Simulation summary

Compound; Symmetry; Theory; Remark; Heat of formation [eV atom⁻¹]; experimental value
tetragonal PtCuAl6; P4/mmm; revTPSS; doubtful: it includes the strain energy of another functional's geometry; -0.3; -
trigonal Sn5S7; P-3m1; MACE-MPA-0 (machine-learned potential); doubtful: it includes the strain energy of another functional's geometry; -0.3; -
Zr6FeBi2; P-62m; PBEsol; -; -0.4; -
orthorhombic Zr3W3Ir2; Pmm2; HSE06; -; -0.2; -
tetragonal NbV4Rh5; P4/mmm; PBEsol; -; -0.4; -
orthorhombic Cd2BiPO6; Cmc2_1; HSE06; -; -1.7; -
tetragonal Li2I3BrF2; I4mm; r2SCAN; -; -1.1; -
trigonal Hf4VSSe9; P3m1; HSE06+D3(BJ); -; -1.4; -
hexagonal titanium monotelluride (TiTe); P-6m2; HSE06; -; -0.7; -
tetragonal MgTiN2; I-42d; PBEsol; -; -1.3; -
tetragonal Mn2FeGa3; P4/mmm; TPSS; doubtful: it includes the strain energy of another functional's geometry; -0.2; -
trigonal CoCu; P-3m1; PET-OMat-S (machine-learned potential); -; 0.2; -
hexagonal CdMoN2; P6_3mc; vdW-DF3-opt1; -; -0.3; -
orthorhombic Mg4Sn3; Immm; PET-OMat-S (machine-learned potential); -; -0.1; -
orthorhombic dicobalt nitride (Co2N); Pbcn; PBEsol; -; -0.1; -
monoclinic AuSnP; C2; PBEsol; -; -0.1; -
orthorhombic Sr3VN3; Cmcm; r2SCAN; -; -1.1; -
anti-La2O3-type magnesium nitride; -; PBEsol; -; -0.7; Mg3N2 (Ia-3): formation enthalpy = -460.7 kJ/mol (298 K)
cubic Ni8N; Fm-3m; LDA; doubtful: it includes the strain energy of another functional's geometry; 0.0; -
chalcopyrite AgAlS2; I-42d; MS-PBEl; -; -0.7; -
orthorhombic Ni2Ru7; Immm; PBEsol; -; 0.1; -
hexagonal Co4PtNi; P-6m2; PBEsol; -; 0.0; -
trigonal TiVHf2S8; P-3m1; HSE06+D3(BJ); doubtful: it includes the strain energy of another functional's geometry; -1.6; -
MnIr4CuGa2; P4/mmm; PBEsol; not the ground state; -0.2; -